Calculated properties

2H-CuInO2, uniaxially strained by +3% along [0001], zero transverse strain | GGA-PBEsol | lowest optical phonon frequency at Γ (imaginary shown as negative): 46.15 cm⁻¹
mercury zinc sulfide (HgZnS2) (P3m1) | MACE-MPA-0 (machine-learned potential) | lowest optical phonon frequency at Γ (imaginary shown as negative): 46.21 cm⁻¹
intermetallic Nb3Co3Cu2Al4 (C222) | MACE-MPA-0 (machine-learned potential) | lowest optical phonon frequency at Γ (imaginary shown as negative): -67.76 cm⁻¹
platinum sulfide (PtS2) (P-3m1), +2% (0001) biaxial strain, out-of-plane dimension fixed | PBE+D3(BJ) | lowest optical phonon frequency at Γ (imaginary shown as negative): 284.0 cm⁻¹
Al4Sb3P (P-43m), -2% biaxial strain parallel to (001) | PET-OMat-S+D3(BJ) (machine-learned potential) | lowest optical phonon frequency at Γ (imaginary shown as negative): 56.93 cm⁻¹
alpha-quartz SiO2 (P3_221) | GGA-PBEsol | lowest optical phonon frequency at Γ (imaginary shown as negative): 121.5 cm⁻¹ | one-third of the trace of the high-frequency dielectric tensor: 2.482; vs lab value: electronic permittivity 2.4 (α-quartz)
gallium aluminum nitride (GaAl2N3) (P3m1) | GGA-PBEsol | lowest optical phonon frequency at Γ (imaginary shown as negative): 144.6 cm⁻¹
GaBP2 (R3m) | PET-OMat-S (machine-learned potential) | lowest optical phonon frequency at Γ (imaginary shown as negative): 126.5 cm⁻¹
CsInSn2O6 (P4/mmm) | SevenNet-l3i5 (machine-learned potential) | lowest optical phonon frequency at Γ (imaginary shown as negative): -159.5 cm⁻¹
InGaPSb (P3m1), +2.4% biaxial strain parallel to (0001) | GGA-PBE | lowest optical phonon frequency at Γ (imaginary shown as negative): 44.27 cm⁻¹
ruthenium zinc nitride (Ru3ZnN) (Pm-3m) | PET-OMat-S (machine-learned potential) | lowest optical phonon frequency at Γ (imaginary shown as negative): 51.90 cm⁻¹
3R graphite (C), +1.5% biaxial strain parallel to (0001) | GFN1-xTB (tight binding) | lowest optical phonon frequency at Γ (imaginary shown as negative): 778.8 cm⁻¹
Al2NP (P3m1), +1% (0001) biaxial strain, out-of-plane dimension fixed | GGA-PBEsol | lowest optical phonon frequency at Γ (imaginary shown as negative): 147.6 cm⁻¹
indium aluminum oxide (InAlO3) (C2/m) | SevenNet-0 (machine-learned potential) | lowest optical phonon frequency at Γ (imaginary shown as negative): -78.17 cm⁻¹
Cd7SSe2Te4 (Cm) | Stillinger-Weber (force field) | lowest optical phonon frequency at Γ (imaginary shown as negative): 38.08 cm⁻¹
In4TeSeS2 (P3m1) | DFT-LDA | lowest optical phonon frequency at Γ (imaginary shown as negative): 20.69 cm⁻¹
willemite-II Si3N4, +1.5% biaxial strain parallel to (111) | GGA-PBE | lowest optical phonon frequency at Γ (imaginary shown as negative): 276.2 cm⁻¹ | one-third of the trace of the high-frequency dielectric tensor: 4.763; vs lab value: unstrained Si3N4 (amorphous): electronic permittivity 4.2
strontium iron ruthenium oxide (SrFeRu2O6) (Fm-3m) | PET-OMat-S (machine-learned potential) | lowest optical phonon frequency at Γ (imaginary shown as negative): -305.2 cm⁻¹
MgYAuPb (F-43m) | GGA-PBE (remark: doubtful: the k-mesh, or the interpolation on it, may be too coarse) | lowest optical phonon frequency at Γ (imaginary shown as negative): 42.34 cm⁻¹
In4P2AsSb (R3m) | PBEsol+D3(BJ) | lowest optical phonon frequency at Γ (imaginary shown as negative): 28.38 cm⁻¹
Cd2SeTe (P3m1), +1.5% biaxial strain in the (0001) plane | GGA-PBE | lowest optical phonon frequency at Γ (imaginary shown as negative): 28.71 cm⁻¹
strontium cadmium zinc arsenide (SrCdZnAs2) (P3m1), +2% biaxial strain parallel to (0001) | r²SCAN+D4 | lowest optical phonon frequency at Γ (imaginary shown as negative): 62.82 cm⁻¹
lead germanide (PbGe11) (P3m1) | PET-MAD-S 1.6 (machine-learned potential) | lowest optical phonon frequency at Γ (imaginary shown as negative): 26.75 cm⁻¹
W4AlC3 (P63/mmc) | PET-OMAD-S (machine-learned potential) | lowest optical phonon frequency at Γ (imaginary shown as negative): 32.28 cm⁻¹
CdCu5O6 (P3m1) | MACE-MPA-0 (machine-learned potential) | lowest optical phonon frequency at Γ (imaginary shown as negative): 26.28 cm⁻¹
tetragonal HfO2, +0.75% biaxial strain parallel to (001) | DFT-LDA | lowest optical phonon frequency at Γ (imaginary shown as negative): 101.2 cm⁻¹ | one-third of the trace of the high-frequency dielectric tensor: 5.174; vs lab value: unstrained HfO2 (phase not stated): electronic permittivity 4 (from refractive index squared)
LuSiGeTaO8 (I-4m2) | SevenNet-0 (machine-learned potential) | lowest optical phonon frequency at Γ (imaginary shown as negative): 106.5 cm⁻¹
Al6PAs5 (P3m1) | GGA-PBEsol | lowest optical phonon frequency at Γ (imaginary shown as negative): 45.82 cm⁻¹ | one-third of the trace of the high-frequency dielectric tensor: 9.342 | long-wavelength refractive index n_∞ averaged over polarisation directions: 3.057
cadmium iodide (CdI2), nanosheet | PBE+D3(BJ) | lowest optical phonon frequency at Γ (imaginary shown as negative): 48.35 cm⁻¹
hafnium sulfide (HfS2), nanosheet, ΔL/L_0 = +3% along the in-plane direction orthogonal to a shortest lattice vector, other dimensions clamped | MACE-MPA-0 (machine-learned potential) | lowest optical phonon frequency at Γ (imaginary shown as negative): 141.3 cm⁻¹
lanthanum yttrium aluminum oxide (LaYAl2O6) (R32) | MACE-MPA-0+D3(BJ) (machine-learned potential) | lowest optical phonon frequency at Γ (imaginary shown as negative): -69.05 cm⁻¹
magnesium cadmium zinc telluride (MgCd2ZnTe4) (P3m1) | GGA-PBEsol | lowest optical phonon frequency at Γ (imaginary shown as negative): 23.55 cm⁻¹